DFT results

| Crystal | Case | Theory | Remark | Lower bound of the base-10 logarithm of the relative uptake rate on bare silicon versus dried SiO₂ at 400 °C | Lower bound of the base-10 logarithm of the relative uptake rate on bare silicon versus dried SiO₂ at 500 °C | Lower bound of the base-10 logarithm of the relative uptake rate on bare silicon versus dried SiO₂ at 600 °C | Upper limit of log10 uptake-rate selectivity for bare Si over dried SiO₂ at 400 °C | Upper limit of log10 uptake-rate selectivity for bare Si over dried SiO₂ at 500 °C | Upper limit of log10 uptake-rate selectivity for bare Si over dried SiO₂ at 600 °C |
|---|---|---|---|---|---|---|---|---|---|
| bare Si(100), with buckled dimers (p(2×2)) versus dried amorphous SiO2, with strained, exposed Si and 1.4 free OH per nm² | initial uptake of SiCl4 with no inhibitor, at 10 Pa precursor | transition-state theory on rev-vdW-DF2//r2SCAN+rVV10 (no better than guessing on published processes) | this method missed its lab check on sticking probabilities; first steps on ideal surfaces, not a film's selectivity; one patch of a glass that a learned potential made; the limits are for a further step that takes 1 s or no time; the slab has a lower form; this approach missed its lab check on selectivity; uptake on bare Si may be too low | 2.9 | 2.4 | 1.1 | 5.0 | 4.7 | 4.5 |